Crystal & Symmetry & Theory & Result \\
\hline
TbFe2B2 & I4/mmm & r²SCAN & states at the Fermi level per eV per atom of its element (Tb 5d) 0.44; states at the Fermi level per eV per atom of its element (Fe 3d) 0.65; states at the Fermi level per eV per atom of its element (B 2p) 0.13 \\
SrSbAs & P2$_{1}$/m & r²SCAN+rVV10 & colour CIELAB (L*) 77; colour CIELAB (a*) -1; colour CIELAB (b*) 8; colour CIELAB (C*) 8 \\